## otherwise hydrogen-terminated Si(001) 2x1 surface, reaction AsHC(CH3)3* → AsH2* + CH2C(CH3)2(g) (β-hydride elimination; the group's β H atom goes to the As atom that bore the alkyl) at the two atoms of one dimer (Si-AsHC(CH3)3 and Si-H), surface cell area 2.36 nm²
rev-vdW-DF2//r2SCAN+rVV10 results
remark: not checked against measurements; a lower path may exist; a spin crossing wasn't calculated; a structure isn't fully relaxed; its electronic state is in doubt; the saddle may be that of another motion
Ea: 2.22 eV
reverse activation energy from the adsorbed products: 1.37 eV

## β-Si3N4(0001) with NH2 and NH coverages of 6.0 and 6.0 nm⁻², etch step (*N)SnF3 + HF(g) + H2O(g) → *NH + H2O(g) + SnF4(g) (HF breaking the last Sn-N back bond, with H2O as the proton's relay; once the site has reacted with 2 HF; Sn in place of the reacting Si atom; the site also has a dative bond to *NH; the site also has a dative bond to *NH2), 1.50 nm² supercell
HSE06-D3(BJ)//r2SCAN+rVV10 with a ωB97M-V cluster correction results
remark: r2SCAN+rVV10 missed its lab check on barriers; a higher saddle may lie on the way; a proton is already shared or passed in the adsorbed state; the saddle covers only part of the step
activation energy from the adsorbed state: 1.45 eV